First-principles data

With r²SCAN, we obtain for cubic AlCuPtHf in F-43m a permittivity at 633 nm (ε1) of -3.9 and a permittivity at 633 nm (ε2) of 17. With r²SCAN, we obtain for monoclinic Ni3CaP2 in C2/m a permittivity at 633 nm (ε1) of -2.2 and a permittivity at 633 nm (ε2) of 12. With r²SCAN, we obtain for hexagonal Pd2MgSb in P6_3/mmc a permittivity at 633 nm (ε1) of 3.5 and a permittivity at 633 nm (ε2) of 18. With r²SCAN, we obtain for tetragonal SnIn3Mg4Ba2 in P-4m2 a permittivity at 633 nm (ε1) of -1.1 and a permittivity at 633 nm (ε2) of 16. Calculations on orthorhombic Sn2Ag7Mg2Sb in Cmmm with r²SCAN yield a permittivity at 633 nm (ε1) of -10 and a permittivity at 633 nm (ε2) of 18. Calculations on cubic MnMoTa2 in Fm-3m with r²SCAN yield a permittivity at 633 nm (ε1) of 9.6 and a permittivity at 633 nm (ε2) of 24. Calculations on MoMnIrSi in F-43m with r²SCAN yield a permittivity at 633 nm (ε1) of 21 and a permittivity at 633 nm (ε2) of 23. Calculations on HfTi4Mn in C2/m with r²SCAN yield a permittivity at 633 nm (ε1) of 5.6 and a permittivity at 633 nm (ε2) of 28. With r²SCAN, we obtain for tetragonal SnRu2La5 in I4/mcm a permittivity at 633 nm (ε1) of -0.27 and a permittivity at 633 nm (ε2) of 25. Calculations on tetragonal InYLa2 in P4/mmm with r²SCAN yield a permittivity at 633 nm (ε1) of -9.2 and a permittivity at 633 nm (ε2) of 19. Calculations on Mg2Pt5ZnSi2 in P4/mbm with r²SCAN yield a permittivity at 633 nm (ε1) of -1.2 and a permittivity at 633 nm (ε2) of 16. With r²SCAN, we obtain for Sc8CuC4 in I4/m a permittivity at 633 nm (ε1) of 3.9 and a permittivity at 633 nm (ε2) of 10. Calculations on tetragonal Al4Si in I4/m with r²SCAN yield a permittivity at 633 nm (ε1) of -56 and a permittivity at 633 nm (ε2) of 36. With r²SCAN, we obtain for CaYPt2 in Pmn21 a permittivity at 633 nm (ε1) of 1.9 and a permittivity at 633 nm (ε2) of 20. With r²SCAN, we obtain for orthorhombic AlCoV in Cmcm a permittivity at 633 nm (ε1) of -0.79 and a permittivity at 633 nm (ε2) of 22. With r²SCAN, we obtain for orthorhombic Ga3Zn2Y2 in Cmcm a permittivity at 633 nm (ε1) of 9.1 and a permittivity at 633 nm (ε2) of 26. With r²SCAN, we obtain for cubic AlCu6Ca12 in Im-3 a permittivity at 633 nm (ε1) of -8.5 and a permittivity at 633 nm (ε2) of 12. Calculations on tetragonal PdNiNb2 in P4/mmm with r²SCAN yield a permittivity at 633 nm (ε1) of -14 and a permittivity at 633 nm (ε2) of 21. Calculations on tetragonal Ir2Mg2Si in P4/mbm with r²SCAN yield a permittivity at 633 nm (ε1) of 12 and a permittivity at 633 nm (ε2) of 9.7. Calculations on rhombohedral Ag3SrS3 in R-3 with r²SCAN yield a permittivity at 633 nm (ε1) of 3.3 and a permittivity at 633 nm (ε2) of 0.28. With r²SCAN, we obtain for tetragonal Co3Ti2Y in P4/mmm a permittivity at 633 nm (ε1) of 9.5 and a permittivity at 633 nm (ε2) of 22. With r²SCAN, we obtain for tetragonal Zn3IrSr in P4/nmm a permittivity at 633 nm (ε1) of 2.5 and a permittivity at 633 nm (ε2) of 20. Calculations on monoclinic PdMg2Ca8 in C2/m with r²SCAN yield a permittivity at 633 nm (ε1) of -8.3 and a permittivity at 633 nm (ε2) of 5.2. Calculations on triclinic Ir3WV in P-1 with r²SCAN yield a permittivity at 633 nm (ε1) of 2.5 and a permittivity at 633 nm (ε2) of 39.